DFT results

Compound & Space group & Case & Method & Remark & Result \\
\hline
In3Al2N2P3 & R3m, no. 160 & -1% biaxial strain in the (0001) plane & DFT-HSE06 & - & theoretical band gap 0.00 eV \\
CoPt2Ni3Si6 & P4mm & - & DFT-r2SCAN & - & heat of formation -0.43 eV atom⁻¹ \\
C4H6N6Se3 & C2/c, no. 15 & - & mBEEF & doubtful: it includes the strain energy of another functional's geometry & heat of formation 0.05 eV atom⁻¹ \\
β-NiMn & - & -2% uniaxial strain along [001] & v2-sregTM & - & net spin moment 2.22 Bohr magnetons per atom \\
Mn3Ag4In & I4/mmm, no. 139 & - & DFT-r2SCAN & not the ground state & net spin moment 1.54 Bohr magnetons per atom \\
Cu2AlBO4 & I-4, no. 82 & - & AK13 & - & average electron effective mass 0.47 m_0 \\
TaTi2 & Fd-3m, no. 227 & - & r²SCAN+rVV10 & - & theoretical band gap 0.00 eV \\
In4Al2P5As & P3m1 & +0.8% biaxial strain in the (0001) plane & HSEsol & - & theoretical band gap 1.47 eV \\
Al4B3P3As4 & R3m & +0.75% uniaxial strain along [0001] & DFT-HSE06 & - & theoretical min. direct gap 1.335 eV \\
Cu2Co2In3Sn & Pmm2, no. 25 & on the lattice of Cu2Au2In3Sn & PBEsol+DMFT & - & long-time d-shell moment in the paramagnet (maximum over sites) 1.066 μB; largest instantaneous d-shell moment m_inst 1.661 μB; effective mass enhancement 2.898 \\
hafnium oxide & Fm-3m, no. 225 & on the lattice of AmO2 & DFT-PBEsol & - & ⟨d_NN⟩ 2.307 Å; mean distance d_avg of the 8 nearest atoms from the Hf site 2.307 Å \\
VTl2F4 & I4/mmm, no. 139 & -3% biaxial strain in the (110) plane & DFT-HSE06 & - & largest local magnetic moment (spin contribution) 2.690 μB \\
Cr7Ga3 & C2/m, no. 12 & +4.5% uniaxial strain along [010] & TASK & - & DOS within ~0.2 eV of E_F 1.119 states/eV per atom; spin polarization near E_F 36.21 %; largest local magnetic moment (spin contribution) 3.249 μB \\
ludlockite PbFe4As10O22 & - & +0.5% biaxial strain in the (001) plane & DFT-r2SCAN & not the ground state & theoretical band gap 0.94 eV \\
BaPdLiGa & R3m, no. 160 & - & DFT-PBEsol & - & DOS within ~0.2 eV of E_F 0.762 states/eV per atom; mean magnitude of the group velocity on the Fermi surface 3.269 10⁵ m/s; G_VRH 13.81 GPa; Hill-averaged Young's modulus 37.39 GPa; elastic constant C11 85.59 GPa; elastic constant C12 47.65 GPa \\
PbHg5S4Se2 & P3m1 & on the lattice of PbCd5S4Se2 & PBE0 & doubtful & theoretical min. direct gap 1.054 eV \\